Simulation summary

Formula  Symmetry  System  Functional  Remark  Result
P6_3mc InN with a substitutional Sn_In concentration of 8.9×10²⁰ cm⁻³ (2.78% of In sites)  -  periodic dopants in charge state q = 0, undoped lattice parameters from r2SCAN, w/o SOC  LAK on r2SCAN geometries  the same calculation in HSE06 missed its lab check  Fermi level above the valence band edge 1.824 eV; rise of the absorption edge 1.632 eV; optical effective mass of the electrons 0.414 m_e; unscreened plasma energy 1.72 eV
SiH₄ on Ni/Si-terminated NiSi(111) + 1.9 dmap/nm² precoverage  -  1.54 nm² cell, dmap: 1-dimethylamino-2-propoxide  rev-vdW-DF2  an adsorbed state may be short-lived; the layer has a lower arrangement that the search missed  shortest bond from adsorbate Si to surface Ni 2.31 Å; shortest bond from adsorbate Si to surface Si 2.79 Å; shortest bond from adsorbate H to surface Ni 1.52 Å; longest Si-H bond length within the adsorbate 1.90 Å
unmodified (101̄0) surface of B4-type (wurtzite) ZnO  -  ligand transfer O* + SOBr2 → O-SOBr* + Br*, which hands Br to a top Zn atom (originally bonded to 3 O), surface unit cell of 1.34 nm²  r2SCAN+rVV10  not checked against measurements; a higher saddle may lie on the way; a lower path may exist; other bonds change too; the saddle covers only a later part of the step  activation barrier (from the start of the path) 0.08 eV; transition-state energy (relative to the separated reactants) -3.11 eV
3C-GaP  -  antisite Ga on the P sublattice, charge -1, spin 1/2, about Cs symmetry, nucleus: P with 4 Ga at 2.36 to 2.37 Å, 3.9 Å from the atom with the most spin, mean of 2 alike  r2SCAN on HSE06 geometries  the isotropic part lacks core polarization  isotropic ³¹P hyperfine coupling a 73.9 MHz; axial ³¹P hyperfine coupling b (A∥ = a + 2b) 18.6 MHz
gas-phase ligand exchange Ti(N(CH3)2)2Cl2 + Si2H6 → TiH(N(CH3)2)2Cl + SiH3SiH2Cl  -  -  ωB97M-V//ωB97X-D3(BJ)  not checked against measurements  reaction enthalpy at 298 K 100.3 kJ/mol; Gibbs energy of reaction at 100 °C and 1 bar 93.7 kJ/mol; Gibbs energy of reaction at 200 °C and 1 bar 91.9 kJ/mol; Gibbs energy of reaction at 300 °C and 1 bar 90.0 kJ/mol; Gibbs energy of reaction at 400 °C and 1 bar 88.1 kJ/mol
In₂O₃ (amorphous)  -  O atom (bonded to 4 In; 3.71 Å from the defect) at an O vacancy with one H 2.1 Å away (charge -1; as H on metal; the missing O was bonded to 3 In; the metals nearest to the vacant site are In at 1.6 Å, In at 1.8 Å, In at 2.1 Å, In at 3.6 Å and In at 3.8 Å)  DFT (r2SCAN)  not checked against measurements; a learned potential made the glass; it may ionize in a larger cell; metals trap two of the electrons, and in HSE06 such forms are almost never as stable as charge +1; without the cell's charged background, about 0.2 eV higher per unit of positive charge; with the core hole its sign may differ  initial-state O 1s binding-energy shift (relative to its element's mean in the defect-free film) -0.07 eV; initial-state O 1s binding-energy shift (relative to the same atom without the defect) -0.02 eV
non-crystalline In-Zn oxide of metal composition In:Zn = 5:1  -  In atom (bonded to 5 O at 2.11 to 2.28 Å), non-defective cell, melt-quench realization 3  HSE06 on r2SCAN geometries  such values missed their lab check, which had only other elements; a learned potential made the glass  quadrupole coupling C_Q of ¹¹⁵In 323 MHz
Ga₃AlP₄  P4̄3m, No. 215  Ga-site Ba, ordered alloy  DD-RSH-CAM  this method missed its lab check on levels  zero phonon line (electron capture at charge 0) 1.29 eV; relaxation energy (electron capture at charge 0) 0.29 eV; mean phonon energy (electron capture at charge 0) 22 meV; classical barrier to nonradiative capture (electron capture at charge 0) 0.87 eV; emission peak if radiative (electron capture at charge 0) 1.00 eV; emission width at 300 K (electron capture at charge 0) 0.30 eV
wurtzite GaN  -  Ag interstitial defect, charge +2, spin 1/2, about Cs symmetry, nucleus: Ga with 4 N at 1.90 to 1.95 Å, 1.9 Å from the atom with the most spin  r2SCAN on HSE06 geometries  -  quadrupole coupling eQVzz/h of ⁶⁹Ga 16.6 MHz; net spin on the atom (in its Voronoi cell) -0.006 electrons
polar orthorhombic (Pca21) Hf₀.₅Zr₀.₅O₂ with Ca on 6.25% of the cation sites and compensating vacancies on 3.12% of the O sites  -  (111) film, -2% biaxial strain, Hf₁₅Zr₁₅Ca₂O₆₂ SQS cell, homogeneous polarization switching via the tetragonal phase  HSE06 on r2SCAN+rVV10 geometries  not checked against measurements; the tetragonal structure is distorted; the reversed state isn't stable  barrier to reach the tetragonal phase 14.3 meV per formula unit
fluorinated α-Al2O3(0001), with 15.3 bridging F per nm²  -  band of the symmetric Al-F stretch of F bonded to two Al (mixed with the skeletal bend at Al bonded to three F and three O; one mode per cell), 1.4 nm² supercell  rev-vdW-DF2  not checked against measurements; less sure, as it couples to atoms that were held  infrared intensity (per cell, field normal to the surface) 680 km/mol
the reaction SiH2I2* → SiH2I* + I* on Co/Si-terminated CoSi(100) precovered with 1.9 (Cp) per nm²  -  1.56 nm² cell  harmonic transition-state theory on rev-vdW-DF2  this method missed its lab check on clean surfaces' barriers; the barrier may be too high, as the path starts above the reactants' lowest state  log10 of the backward rate constant in s⁻¹ (300 °C, per site at unit coverages) 2.2; log10 of the reaction probability per collision from the gas (300 °C, if the layer doesn't block it) 0.0